Calculations on Zr3SnC (space group Cmcm, #63) with r²SCAN yield an interband ε2 (0.5 eV) of 37, an interband ε2 (0.75 eV) of 26, an interband ε2 (1 eV) of 18, an interband ε2 (1.25 eV) of 17, an interband ε2 (1.5 eV) of 18 and an interband ε2 (2 eV) of 15. With r²SCAN, we obtain for CrB-type SrGe a unscreened plasma energy of free electrons of 2.61 eV, a least unscreened plasma energy over polarisations of 1.52 eV, a lowest plasmon of 12.15 eV, a sunlight absorbed by an opaque piece of 62 %, a daylight through a 10 nm film of 29 % and a width of hyperbolic range of 0.00 eV. Calculations on Sr2Au6InAl (space group C2/m, #12) with r²SCAN yield an electrons per atom (filled shells, Al 3p) of 2.6 and a band centre from the Fermi level (filled shells, Al 3p) of -3.45 eV. Calculations on CaHf2F11 (space group Ibam) with r²SCAN yield a states at the Fermi level of 0.73 per eV per atom. Calculations on Na2Fe3Cl8 (space group R-3, #148) with HSE06 yield a sizes of the largest moments within atomic spheres (Fe) of 3.62 μB. Measurements on Sr2GeS4 (monoclinic, P21/m) find a density of 3.51 g/cm³. Calculations on Sr2GeS4 (space group Ama2, #40) with r²SCAN+rVV10 yield an energy above hull of 0.0 meV/atom, a cohesive energy of 4.55 eV/atom and a density of 3.51 g/cm³. Calculations on Bi4O5F2 (space group P-1, #2) with r²SCAN shifted to the HSE06 gap + SOC yield a refractive index at long wavelengths of 2.20, an electronic permittivity of 4.84, a refractive index at 589 nm of 2.31, a birefringence at long wavelengths of 0.204, a birefringence at 589 nm of 0.234 and a Abbe number of 13. With r²SCAN+rVV10, we obtain for BiAlBr6 (space group P-1, #2) a distance to the next valence band of 0.00 eV. Calculations on Am2(CO3)2(C2O4)·2H2O (space group Amm2) with r²SCAN shifted to the HSE06 gap yield a refractive index at 589 nm (along a) of 1.60, a refractive index at 589 nm (along b) of 1.57 and a refractive index at 589 nm (along c) of 1.57. Calculations on La5PdTe4 (space group I4/mmm, #139) with r²SCAN+rVV10 yield a reflectance (450 nm) of 23 %, a reflectance (550 nm) of 24 %, a reflectance (633 nm) of 23 % and a reflectance (650 nm) of 22 %. With r²SCAN+rVV10, we obtain for CsPuSnSe3 (space group P21/m, #11) an effective density of valence states at 300 K of 6.3e+19 per cm³, a distance to the next valence band of its spin of 0.24 eV and a distance to the valence top of the other spin of 0.62 eV. Calculations on La2Rh4Sb3As (space group P-4m2, #115) with r²SCAN yield a states at the Fermi level per eV per atom of its element (La 5d) of 0.62, a states at the Fermi level per eV per atom of its element (La 4f) of 0.098, a states at the Fermi level per eV per atom of its element (Rh 4d) of 0.54, a states at the Fermi level per eV per atom of its element (Sb 5s) of 0.032, a states at the Fermi level per eV per atom of its element (Sb 5p) of 0.34 and a states at the Fermi level per eV per atom of its element (As 4s) of 0.071.